With LAK on r²SCAN geometries, we obtain for an O atom (bonded to 1 In and 2 Ga at 1.81 to 2.07 Å) in InGaZnO4 (amorphous) (no defects, quench #6) (remark: such values missed their lab check; a learned potential made the glass) a ¹⁷O quadrupolar coupling constant C_Q of 5.10 MHz.